{"formula": "alpha-Al2O3", "sg": "R-3c", "case": "point defect Ir_i, net spin 0 μB at charge -1 and 1 μB at charge -2", "xc": "HSE", "remark": "the same atoms are lower as another defect; such energies were too low in their lab check", "vertical optical ionization energy, electron to the conduction band, initial charge state -2 [eV]": 3.72, "vertical photoluminescence energy for hole capture at charge -2 [eV]": 4.39}
{"formula": "gas-phase reaction AuMe(CO) → AuMe + CO", "xc": "a collision-limit estimate on CCSD(T)//PBE0-D3(BJ)", "remark": "not checked against measurements", "upper bound on log10(k∞/s⁻¹) at 200 °C": 3.4, "upper bound on log10(k∞/s⁻¹) at 300 °C": 5.9, "upper bound on log10(k∞/s⁻¹) at 400 °C": 7.6}
{"formula": "4H-SiC", "case": "N_C–H_i pair, on the quasi-cubic site of C, net spin 1 μB at charge +1 and 0 μB at charge 0", "xc": "r²SCAN", "remark": "one charge is never the lowest (negative U); the carrier changes its orbital on the way; such barriers missed their lab check, and real ones can be far lower", "height of the crossing point above the initial-state minimum in the configuration coordinate diagram, electron capture at q = +1 [eV]": 1.34, "Marcus electron-capture barrier, q = +1 [eV]": 1.60, "Marcus barrier for hole capture in charge state 0 [eV]": 0.10}
{"formula": "splitting of cyclo[C(CH2CH3)(O)CHCHCHCH] into an ethylcyclopentadienyl ligand and atomic oxygen (all adsorbed) on the (111) face of rhodium", "xc": "harmonic transition-state theory on r2SCAN+rVV10//rev-vdW-DF2", "remark": "the same calculation in rev-vdW-DF2 missed its lab check on barriers; the slab's lower magnetic state isn't used", "decadic logarithm of the forward rate coefficient in s⁻¹ at 200 °C": 9.0, "decadic logarithm of the forward rate coefficient in s⁻¹ at 300 °C": 9.7, "decadic logarithm of the forward rate coefficient in s⁻¹ at 400 °C": 10.2, "log10 of the reverse rate constant in s⁻¹ at 300 °C, per site at unit coverages": -1.1}
{"formula": "Nb", "sg": "Im-3m", "case": "Ag on Nb's site", "xc": "RPBE", "remark": "the same calculation in PBEsol missed its lab check", "V_rel [Å³]": -0.4, "biaxial strain coefficient of the formation energy, (110) plane, tensile strain positive [meV/%]": 2, "formation energy change per unit tensile strain under [100] uniaxial stress [meV/%]": 1}
{"formula": "B-Lu co-doped wurtzite AlN with 4.17% B and 4.17% Lu on the cation sites", "case": "stress-free, one quasi-random Al44B2Lu2N48 cell", "xc": "r2SCAN+rVV10", "mean Bader charge on Al atoms [e]": 2.50, "mean Bader charge on B atoms [e]": 2.18, "mean Bader charge on Lu atoms [e]": 1.92, "mean Bader charge on N atoms [e]": -2.46}
{"formula": "aqueous complexation reaction [Ru(H2O)6]³⁺ + C5HF6O2⁻ = [Ru(C5HF6O2)(H2O)4]²⁺ + 2 H2O", "case": "ligand, in any protonation state: hexafluoroacetylacetonate", "xc": "r2SCAN-D4/SMD//B3LYP-D4 with 12 explicit outer waters", "remark": "the same calculation in ωB97M-V/SMD missed its lab check; the method's mean absolute error on like measurements is 1.9 log units", "binding constant expressed as log10 K at 25 °C": 11.1}
{"formula": "a free-standing (111) film of 8 cation layers cut from monoclinic (P21/c) HfO2", "case": "with 4 × (O replaced by 2 F) on each face per 49 Å² cell", "xc": "r2SCAN on r2SCAN+rVV10 geometries", "remark": "not checked against measurements", "surface energy (mean of both faces, relative to the crystal and free HF and H2O at 0 K) [J m-2]": -0.9, "relative energy ΔE with the bulk m-phase (P21/c) and isolated HF and H2O at 0 K as reference states [meV per cation]": -163.2, "oxygen-to-fluorine substitution energy of the bare film per O replaced by 2 F (reactant HF, byproduct H2O, negative if favorable) [eV]": -1.780, "size of the vacuum-level shift from one face to the other [eV]": 0.00}
{"formula": "the gas-phase dissociation ReOCl3 → ReCl3 + O", "xc": "r2SCAN-D4//ωB97X-D3(BJ)", "remark": "not checked against measurements", "BDE(0 K) [eV]": 6.62}
{"formula": "beta-Si3N4", "sg": "P6_3/m", "case": "point defect As_Si, net spin 0 μB at charge -1 and 1 μB at charge -2", "xc": "HISS + one-dimensional multiphonon theory with HSE06 coupling", "remark": "it has rearranged away from the named sites; one charge is never the lowest (negative U); the carrier changes its orbital on the way; from an extrapolated curve; depends on where the coupling is taken; such values missed their lab check badly, and real capture can be far faster", "direct nonradiative multiphonon electron capture cross section at T = 300 K, initial charge state -1 [cm²]": 2.9e-19}
{"formula": "bare W(110) surface", "case": "bis(ethylbenzene)molybdenum adsorbed on a full inhibitor layer of aniline (bound by aniline → C6H6N* + ½ H2; 2.0 per nm²), less one molecule per cell,, 1.48 nm² cell", "xc": "r2SCAN+rVV10", "remark": "not checked against measurements; a structure isn't fully relaxed", "adsorption energy of the intact molecule, negative when bound [eV]": -3.49}
{"formula": "substitutional Mo on the Zr site in amorphous Cu50Zr50", "case": "mean over sites", "xc": "r²SCAN", "remark": "not checked against measurements; a learned potential made the glass; only 1 site gave a value", "substitutional formation energy referenced to bulk Mo and bulk Zr [eV]": 1.01}